r²SCAN run on lanthanum mercury oxide La2HgO4 in #164 finished: bulk modulus = 100 GPa
HSE run on MgZr4N6 in C2/m finished: theoretical least direct gap = 1.75 eV, density = 5.60 g/cm³, energy above competing phases = 23 meV/atom
r2SCAN+rVV10 run on AuAsTe in #15 finished: bulk modulus = 36 GPa
HSE06, of the electrons alone, at long wavelengths run on lead hafnium titanium oxide Pb2HfTiO6 in #160 finished: birefringence = 0.065, refractive index = 2.370
r²SCAN run on TlAgS in Pbca finished: bulk modulus = 35 GPa
r²SCAN run on tantalum iron aluminum antimonide Ta2Fe3AlSb in #160 finished: energy of formation = -0.2 eV/atom
HSE run on cesium sodium tin antimonide CsNaSn2Sb2 in #156 finished: theoretical least direct gap = 0.56 eV
r²SCAN run on hafnium tungsten oxide HfW2O8 in #28 finished: volume = 13 Å³/atom